At the PET-OMAD-S (machine-learned potential) level, cadmium tin phosphide (CdSnP2) (R3m) (-0.75% uniaxial strain parallel to [0001]) shows a volume of 25.1 Å³ per atom.
At the PBEsol level, SnSi7 (Pm) (-0.5% biaxial strain in the (001) plane) shows a volume of 21.4 Å³ per atom.